crystal; case; theory; remark; result
Si–N bond cleavage by aqueous HF2⁻ in the silicon nitride cluster model Si(OH)2F-NHSiH3; 1 M etchant, 3 more waters treated explicitly, associative channel; ωB97M-V/C-PCM//B3LYP-D4; this method missed its lab check; "Gibbs free energy of the reactant complex relative to the separated reactants at 25 °C 8.5 kJ/mol; G(TS1) − G(separated reactants) for Si–F bond formation with H transfer at 25 °C 37.3 kJ/mol; free energy of intermediate 1 (adduct) at 25 °C with respect to the separated reactants 4.8 kJ/mol; TS2 free energy vs. free reactants (2 H transfers, 25 °C) 31.1 kJ/mol; ΔG(separated reactants → adduct Int2) at 25 °C 0.1 kJ/mol; ΔG‡ for Si-N bond cleavage via TS3 measured from the separated reactants at 25 °C -1.3 kJ/mol"
aqueous oxidation of the Si-H bond of SiH(SiH3)2-H (a cluster model of silicon) by H2O2 with F⁻; stepwise oxidation by 1 molar preassociated etchant with 3 added explicit waters; ωB97M-V/SMD//B3LYP-D4; this method missed its lab check; "Gibbs free energy of the reactant complex relative to the separated reactants at 25 °C 22.9 kJ/mol; activation free energy from the separated reactants to the first transition state (Si–F bond formation) at 25 °C 61.2 kJ/mol; ΔG(INT) vs. separated reactants (adduct, 25 °C) 52.3 kJ/mol; relative Gibbs energy of TS2 at 25 °C (forming H-O, breaking Si-H and O-O, transferring H, separated reactants = 0) 125.5 kJ/mol; Gibbs free energy of the product complex relative to the separated reactants at 25 °C -387.0 kJ/mol"